{"compound": "HfN", "space_group": "No. 225", "system": "Ru_i diffusion", "method": "r2SCAN meta-GGA", "remark": "not checked against measurements; sensitive to the numerical settings", "3D migration barrier [eV]": 0.33, "formation energy of the highest transition state for Ru migration, referenced to bulk Ru [eV]": 9.46, "migration barrier for purely interstitial diffusion, without occupying a host lattice site [eV]": 0.19}
{"compound": "diffusion of the Si vacancy along the coincidence interface of Si-terminated CoSi2(111) with bcc Ta(110)", "system": "5:8 interface supercell, azimuthal rotation 24.7°, misfit strain of 0.5% and -1.5% taken up by Ta", "method": "DFT (PBEsol)", "remark": "the same calculation in r2SCAN missed its lab check; an idealized interface", "[-101] migration barrier [eV]": 2.04, "[1-21] migration barrier [eV]": 2.04, "migration barrier along the easiest direction, referenced to bulk [eV]": 0.31, "migration barrier in the easiest direction minus the bulk's, plus the segregation energy [eV]": -1.28}
{"compound": "NZr", "space_group": "No. 225", "system": "Na diffusing by the vacancy mechanism, substitutional on the Zr site, paired with V_Zr", "method": "r2SCAN meta-GGA", "remark": "not checked against measurements; activation energies built on it missed their lab check", "3D migration barrier [eV]": 3.84, "highest saddle-point energy for solute jumps, relative to the most stable solute–vacancy pair [eV]": 2.29}
{"compound": "IrO2", "space_group": "P42/mnm", "system": "Ru migration by the vacancy mechanism, on Ir's site, paired with a vacancy of Ir", "method": "r2SCAN meta-GGA", "remark": "not checked against measurements; a lower path may be missing; activation energies built on it missed their lab check", "3D migration barrier [eV]": 4.84, "highest saddle-point energy for solute jumps, relative to the most stable solute–vacancy pair [eV]": 4.30}
{"compound": "silicon adatom on the mixed ruthenium–silicon termination of CsCl-type RuSi(110)", "system": "surface reconstruction not considered", "method": "RPBE", "remark": "the same calculation in r2SCAN missed its lab check on pure metals' adatoms", "energy barrier to migration parallel to [001] [eV]": 0.38, "Arrhenius activation energy for diffusion (formation + migration) in direction [001], stoichiometric material at 300 °C [eV]": 0.60, "migration energy E_m for motion across [001] [eV]": 0.29, "sum of formation and migration energies for diffusion across [001], stoichiometric composition at 300 °C [eV]": 0.51}
{"compound": "fcc Au", "system": "diffusion of Au-site Ru via Au vacancies, path: the lowest for long-range travel", "method": "RPBE", "migration energy ΔE_m [eV]": 1.18}
{"compound": "Al2Ti", "space_group": "No. 65", "system": "Ti self-interstitial, in the setting with a < b", "method": "r2SCAN meta-GGA", "remark": "this method missed its lab check on diffusion in compounds; a lower path may exist; may not be converged with the cell's size; uses lower magnetic states in which it wasn't relaxed", "migration barrier along c [eV]": 1.40, "activation energy for diffusion along c (formation + migration), stoichiometric crystal at 300 °C [eV]": 5.63}
{"compound": "c-Si", "system": "C_i diffusion, path: the lowest for long-range travel, charge 0", "method": "r2SCAN meta-GGA", "migration energy ΔE_m [eV]": 0.68}
{"compound": "Si2W", "space_group": "No. 139", "system": "Co diffusing by the vacancy mechanism, substitutional on the Si site, paired with V_Si", "method": "r2SCAN meta-GGA", "remark": "not checked against measurements; activation energies built on it missed their lab check", "activation energy for migration within the (001) plane [eV]": 0.38, "upper limit on the migration energy for diffusion in all three dimensions [eV]": 2.08, "highest saddle-point energy for solute jumps, relative to the most stable solute–vacancy pair [eV]": 0.09}
{"compound": "Al3Nb", "space_group": "No. 139", "system": "aluminum–niobium divacancy, tetragonal D0_22-ordered, space group I4/mmm (No. 139)", "method": "RPBE", "remark": "the same calculation in r2SCAN missed its lab check on diffusion in compounds; a lower path may exist", "migration barrier in the basal plane [eV]": 2.48, "E_a for diffusion in the a–b plane, formation energy included, stoichiometric material at 300 °C [eV]": 5.62, "migration barrier along c [eV]": 3.32, "activation energy for diffusion along c (formation + migration), stoichiometric crystal at 300 °C [eV]": 6.46, "E_m (∥ c) from the lowest metastable minimum on the path [eV]": 3.07}
{"compound": "Al3Os2", "space_group": "No. 139", "system": "Os vacancy defect", "method": "RPBE", "remark": "the same calculation in r2SCAN missed its lab check on diffusion in compounds; a lower path may exist; uses lower magnetic states in which it wasn't relaxed", "migration barrier in the basal plane [eV]": 2.21, "E_a for diffusion in the a–b plane, formation energy included, stoichiometric material at 300 °C [eV]": 3.87}
{"compound": "CTi", "space_group": "No. 225", "system": "W_i diffusion", "method": "r2SCAN meta-GGA", "remark": "not checked against measurements; a lower, disordered structure isn't counted", "3D migration barrier [eV]": 1.94, "formation energy of the highest transition state for W migration, referenced to bulk W [eV]": 10.83, "true interstitial energy above the ground-state configuration on a host lattice site [eV]": 1.37, "migration barrier for purely interstitial diffusion, without occupying a host lattice site [eV]": 1.53}